Simulation summary

1. pristine (100) surface of TiN, reaction C2F3O2* → C2F3O* + O* at a full inhibitor layer of CF3COOH (bound by CF3COOH → C2O2F3* + ½ H2; 5.6 per nm²), A = 1.78 nm² per cell: r²SCAN+rVV10 (remark: this method missed its lab check on layers' densities and losses) kinetic barrier 2.64 eV
2. amorphous SiO<sub>2</sub> surface with an OH density of 4.1 nm⁻², reaction [C8H17O3P]H* + Hf(NMe2)4 → [C8H17O3P]Hf(NMe2)3* + HNMe2 (Hf(NMe2)4 = tetrakis(dimethylamido)hafnium) at a full inhibitor layer of octylphosphonic acid (bound by OctPO3H2 + OH* → PC8H18O3* + H2O; 4.1 per nm²), less one molecule per cell,, supercell area 1.45 nm², p<sub>gas</sub> = 10 Pa: transition-state theory on optB88-vdW//r²SCAN+rVV10 (remark: not checked against measurements; one patch of a glass that a learned potential made; the reference layer relaxed to a lower form; the separated products may be too high; the slab has a lower form; with estimated vibrations) −k<sub>B</sub> d ln k<sub>des</sub>/d(1/T) of the gaseous product at 250 °C 0.67 eV, log10 k in s⁻¹ for the product desorption step at 250 °C 8.0